First-principles data

PBEsol gives LT-Mo2O8Zr (-1% [010] uniaxial strain) a strain energy per atom of 0.246 meV atom⁻¹ and a uniaxial stress (tension positive) of -0.428 GPa.
r2SCAN gives AlCaGaTe4 [Ama2, #40] an E_form of -0.9 eV atom⁻¹.